[AM05] VAu (Cmmm): volume per atom = 14.9 Å3/atom
[r2SCAN] Ag2CuSn (P4/mmm): volume per atom = 17.3 Å3/atom